Calculated properties

[DFT-PBEsol] Ag₂RhRuW₄ (space group P4/mmm), 1:1 superlattice: energy of formation = 0.37 eV/atom
[AM05] V2Ru3Ir3 (space group R-3m), 1 + 1 superlattice (remark: doubtful: it includes the strain energy of another functional's geometry): energy of formation = -0.31 eV/atom